Calculated properties

Calculations on ordered Mo0.5W0.5O3 (space group P4mm, no. 99) (+2.4% biaxial strain in the (110) plane, other dimensions held) with GGA-PBEsol yield a shortest center-to-vertex distance in the Mo coordination polyhedron of 1.712 Å.